According to hybrid DFT (HSE06), Bi2 Cd1 O2 Se2 (P42/nmc) has a computed band gap of 1.83 eV.